First-principles data

We ran DFT (PBEsol) on the (100) facet of ε-Cu3Sn (No. 59) (4.3 Å thick) and found that its WF is 4.6 eV.

We ran PBE+D3(BJ) on a sheet of HfTiS2Se2 (P2/m) (2 layers) and found that its WF is 5.5 eV.

We ran r²SCAN+rVV10 on the (101) facet of tetrataenite (NiFe) (10.3 Å thick) and found that its WF is 5.0 eV.

When a (100) surface slab of Zr2Zn (approximately 8 Å thick) is calculated with WC, the WF is 3.5 eV.

When the (100) facet of AuCuSn8 (No. 21) (6.7 Å thick) is calculated with r2SCAN meta-GGA, the WF is 4.0 eV.

When the (010) surface of Ga4AsSb3 (Cm) (6.4 Å film) is calculated with DFT (PBEsol) (remark: doubtful), the WF is 4.7 eV.

When the (001) facet of MoP4 (No. 15) (5.5 Å thick) is calculated with DFT (PBE), the WF is 5.0 eV.

We ran AM05 on the (11-20) facet of CoRhAl (No. 156) (5.4 Å thick) and found that its WF is 4.2 eV.

We ran DFT (PBEsol) on the (10-10) surface of AlCu (R-3m) (4.8 Å film) and found that its WF is 4.5 eV.

We ran DFT (PBEsol) on the (110) surface of fluorite-type Al2Cu (Fm-3m) (16.4 Å film) and found that its WF is 4.6 eV.

We ran PBE0 on the (100) facet of Bi2O2Se (No. 139) (5.8 Å thick) and found that its WF is 4.6 eV.

We ran r2SCAN meta-GGA on the (110) facet of CoTi (No. 221) (12.5 Å thick) (remark: doubtful) and found that its WF is 4.2 eV.

When a (11-20) film of TiCu (about 8 Å thick, with Nb for the outermost Ti) is calculated with DFT (PBEsol), the WF is 3.8 eV.

When the (110) facet of rocksalt TiN (No. 225) (7.5 Å thick) is calculated with DFT (PBE), the WF is 3.1 eV. As measured, TiN (Fm-3m) has a work function of 4.5 eV.

We ran DFT (PBEsol) on the (100) facet of α-Pt2Si (5.9 Å thick) and found that its WF is 5.1 eV. As measured, Pt2Si (I4/mmm) has a work function of 5.6 eV (approximate mid-value of reported values).

When the (11-20) facet of AuAg (No. 166) (8.8 Å thick) is calculated with DFT (PBEsol), the WF is 4.6 eV.

We ran DFT (PBE) on the (100) facet of LaNiBN (No. 129) (5.6 Å thick) and found that its WF is 2.9 eV.

When the (111) facet of Al (No. 225) (16.2 Å thick) is calculated with DFT (PBEsol), the WF is 4.1 eV. When it is measured, the work function is 4.26 eV (fcc, (111) face, photoelectric).

When the (001) facet of pyrite-type NiS2 (5.5 Å thick) is calculated with r2SCAN meta-GGA, the WF is 5.1 eV.

When the (001) facet of ReP3 (No. 62) (7.8 Å thick) is calculated with DFT (PBE), the WF is 4.8 eV.

We ran PBE+D3(BJ) on an isolated sheet of TiS2 (No. 164) (number of layers: 3) and found that its WF is 5.8 eV.

When the (11-20) facet of AgCu (No. 156) (5.5 Å thick) is calculated with DFT (PBEsol), the WF is 4.4 eV.

When the (110) facet of fluorite-type AuIn2 (7.1 Å thick) is calculated with DFT (PBE), the WF is 4.0 eV.

We ran revPBE on a (100) surface slab of GeTe (thickness ~12 Å, Sn replacing the outermost Ge atoms) (remark: doubtful) and found that its WF is 3.5 eV.

When the (11-20) facet of FePtNi (No. 156) (6.7 Å thick) is calculated with DFT-LDA, the WF is 4.6 eV.

When the (001) facet of CoNiSi4 (No. 12) (6.4 Å thick) is calculated with DFT-LDA, the WF is 5.2 eV.

When the (11-20) facet of ordered Hf0.5Zr0.5RuSb (No. 160) (4.4 Å thick) is calculated with DFT (PBEsol), the WF is 4.0 eV.

When the (0001) facet of MoPb2 (No. 180) (15.1 Å thick) is calculated with DFT (PBEsol), the WF is 4.1 eV.

When the (11-20) facet of layered LiCoO2 (No. 166) (7.1 Å thick) is calculated with DFT (PBE), the WF is 4.4 eV. As measured, LiCoO2 (R-3m) has a work function of 4.36 eV (p-type).

We ran DFT (PBE) on the (110) facet of Ta2VC3 (No. 139) (4.4 Å thick) and found that its WF is 3.5 eV.

We ran r2SCAN meta-GGA on a (101) film of RuNi (about 8 Å thick ({111} on the underlying cubic axes), with Ag for the outermost Ni) and found that its WF is 4.5 eV.

We ran PW91 on the (110) facet of IrRhZnGe (No. 216) (4.3 Å thick) and found that its WF is 4.8 eV.